polar orthorhombic (Pca21) Hf0.5Zr0.5O2 with Er on 6.25% of the cation sites and compensating vacancies on 1.56% of the O sites, stress-free, one quasi-random Hf15Zr15Er2O63 cell, uniform polarization reversal through the tetragonal structure | LDA (remark: the same calculation in r2SCAN+rVV10 missed its lab check; real films switch at far lower fields) | E_c,int from the path's maximum slope, forward direction: 9.6 MV/cm | E_c (intrinsic, max. path slope, backward): 8.4 MV/cm
Co(acac)3 adsorbed on Al/Co-terminated CoAl(110), acac: acetylacetonate | detailed balance with unit sticking on r²SCAN+rVV10//rev-vdW-DF2 (remark: the same calculation in rev-vdW-DF2 missed its lab check on binding energies; the slab's lower magnetic state isn't used) | lg(k_des/s⁻¹) at T = 200 °C: -7.7 | lg(k_des/s⁻¹) at T = 300 °C: -2.3 | lg(k_des/s⁻¹) at T = 400 °C: 1.3
SiHI2* → SiI2* + H* on the Si-terminated (10-11) surface of hexagonal MoSi2 | r²SCAN+rVV10//rev-vdW-DF2 (remark: not checked against measurements; the surface itself rearranges; an adsorbate has partly split) | energy of reaction with all species adsorbed separately: -0.50 eV
Si(100)-p(2×2) (bare surface, buckled dimers), methylsilane adsorbed, 1.18 nm² supercell | transition-state theory on rev-vdW-DF2//r²SCAN+rVV10 (remark: this method missed its lab check on desorption) | activation energy of non-dissociative desorption at 250 °C (Arrhenius): 0.46 eV | base-10 logarithm of the rate constant for desorption of the intact molecule in s⁻¹ at 150 °C: 10.1 | base-10 logarithm of the rate constant for desorption of the intact molecule in s⁻¹ at 250 °C: 11.2 | base-10 logarithm of the rate constant for desorption of the intact molecule in s⁻¹ at 350 °C: 11.9 | base-10 logarithm of the rate constant for desorption of the intact molecule in s⁻¹ at 450 °C: 12.4
Ir(111) surface with a 1/4 ML (2×2) oxygen overlayer in fcc hollow sites, C atom (in C14H17Ru; bonded to 3 C and Ru; one of 2 alike) of the adsorbed product of the step Ru(EtCp)2 → C14H17Ru* + H* (Ru(EtCp)2 dissociates at a C-H bond of an ethyl's CH3), adsorbed at an areal density of 0.98/nm² | RPBE ΔSCF on r²SCAN+rVV10 geometries (remark: its lab check passed, but had no case like this; the product may have lower forms) | C 1s BE (vs. E_F, one-point calibration to experiment): 284.08 eV
monoclinic (P21/c) ZrO2 with La on 6.25% of the cation sites and W on 3.12% of the cation sites, stress-free, one quasi-random Zr29La2WO64 cell | LDA (remark: not checked against measurements) | shortest pseudocubic lattice parameter: 5.118 Å | b_pc (a_pc ≤ b_pc ≤ c_pc): 5.213 Å | longest pseudocubic lattice parameter: 5.252 Å
Cu(111) (clean surface), reaction [C2H3O2]* + AlMe2(OiPr) → Me* + [C2H3O2]AlMe(OiPr)* (AlMe2(OiPr) = isopropoxodimethylaluminium) at a full inhibitor layer of acetic acid (bound by AcOH → C2H3O2* + ½ H2; 6.7 per nm²), 1.48 nm² supercell, gas pressure 10 Pa | transition-state theory on rev-vdW-DF2//r²SCAN+rVV10 (remark: not checked against measurements; from a constrained structure, not a true saddle; with estimated vibrations) | Arrhenius activation energy at 250 °C, relative to the adsorbed state: 0.69 eV | log10 of the rate constant from the adsorbed state in s⁻¹ at 250 °C: 6.4 | log10 of the fraction of impinging molecules that react at 250 °C: -8.4
zinc(II) oxide (ZnO) (No. 186), He occupying an interstitial site at the IDB* polarity inversion boundary parallel to (10-10), in the q = 0 charge state | r²SCAN (remark: not checked against measurements) | E_seg at the most favorable fault site, negative for attraction to the fault: -0.282 eV
amorphous MoO3, OH coverage 4.1 nm⁻² (native MoOx model), reaction O-H* + Mo(NtBu)2(NMe2)2 → O-Mo(NtBu)(NHtBu)(NMe2)2* (Mo(NtBu)2(NMe2)2 = bis(tert-butylimido)bis(dimethylamido)molybdenum), 1.46 nm² supercell, gas pressure 10 Pa | transition-state theory on r²SCAN+rVV10 (remark: this method missed its lab check on sticking probabilities; a lower path may exist; an electron probably moves on adsorption; one patch of a glass that a learned potential made; the adsorbed molecule is an ion; the product can fall back, so it assumes a further step that takes 1 s; with estimated vibrations) | common logarithm of the net per-site reaction rate in s⁻¹ at 150 °C, competition from other reactions ignored: 3.2 | common logarithm of the net per-site reaction rate in s⁻¹ at 250 °C, competition from other reactions ignored: 0.9 | common logarithm of the net per-site reaction rate in s⁻¹ at 350 °C, competition from other reactions ignored: -2.4 | common logarithm of the net per-site reaction rate in s⁻¹ at 450 °C, competition from other reactions ignored: -4.7
two-atom system of uncharged Fe and Co in free space, lowest-energy state found, with respect to the isolated atoms | scalar-relativistic r²SCAN (remark: not checked against measurements) | V(r = 0.25 Å): 7588.6 eV | V(r = 0.3 Å): 4891.3 eV | V(r = 0.35 Å): 3326.1 eV | V(r = 0.4 Å): 2358.0 eV | V(r = 0.45 Å): 1627.7 eV | V(r = 0.5 Å): 1130.3 eV
the reaction Al(N(CH3)2)2* + TiCpCl3* → Al(N(CH3)2)2Cl* + TiCpCl2* on Al-terminated Al3Ti(110) | harmonic transition-state theory on rev-vdW-DF2 (remark: this method missed its lab check on barriers) | log10 of the forward reaction rate per site in s⁻¹ at unit coverages and 200 °C: 11.2 | log10 of the forward reaction rate per site in s⁻¹ at unit coverages and 300 °C: 11.3 | log10 of the forward reaction rate per site in s⁻¹ at unit coverages and 400 °C: 11.3 | log10(k_rev/s⁻¹) at 300 °C, per site at unit coverages: 2.7
α-Al2O3 (R-3c), As on Al's site, charge +1, spin 1/2, about C3 symmetry, nucleus: Al with 6 O at 1.83 to 2.02 Å, 2.73 Å from the atom with the most spin | HSE06 (remark: this charge is never the stable one; the isotropic part lacks core polarization) | ²⁷Al principal hyperfine constant A_ii (smallest in magnitude): -1.65 MHz | intermediate-magnitude principal value of the ²⁷Al hyperfine tensor: -3.29 MHz | aluminum-27 A-tensor principal value with the largest magnitude: -3.29 MHz
wurtzite Al0.67Sc0.33N with Be on 8.33% of the cation sites and O on 8.33% of the anion sites, stress-free, one quasi-random Al28Sc16Be4N44O4 cell | HSE06 | basal-plane static dielectric constant at fixed strain: 9.15 | ε_zz (static, z ∥ c) at constant strain: 14.05
association complex formed by Co(CH2CHCH2)(CO)3 and BH3 in the gas phase before they exchange ligands to yield CoH(CO)3 and BH2CH2CHCH2, S = 0 | ωB97X-D3(BJ) | cobalt–carbon distance for the bond that the reaction cleaves: 2.04 Å | Mayer bond order (MBO) of the Co–C bond cleaved during the reaction: 1.85 | boron–hydrogen distance for the bond that the reaction cleaves: 1.29 Å | Mayer bond order (MBO) of the B–H bond cleaved during the reaction: 0.57 | Co–H separation for the bond created by the reaction: 1.65 Å | MBO of the Co–H bond that forms in the reaction: 0.37
aqueous conversion of H2SO4 and Si(OH)(NHSiH3)3 into SiH3(NH2) and Si(OH)(NHSiH3)2(OS(O)2(OH)), undissociated species, c = 1 mol/L, pure H2O as implicit solvent only | ωB97M-V/SMD//B3LYP-D4 (remark: checked against only a few measurements) | reaction free energy at 25 °C: -54.1 kJ/mol | electronic energy change of the reaction: -62.9 kJ/mol
Al_i in amorphous Ru72B28, relaxed from the largest voids, site-averaged | r²SCAN (remark: not checked against measurements; a learned potential made the glass; other atoms move most in some hops) | formation energy of the saddle-point configuration of the lowest-barrier hop, with μ_Al = E(bulk Al): 1.62 eV